Calculated properties

Within HSE06, an H-decorated regular Ge-Ge bond near the Ge(001)/nitrided GeO2 interface (in the germanium, 1.1 Å away from interface 2) (remark: one site in one model; a metastable level; the passivant doesn't stay bonded at the defect; the defect moves or rebonds away from this site; its depth differs with its charge; this method missed its lab check) is found to have a (0/-1) charge transition level above the Ge VBM of 0.35 eV.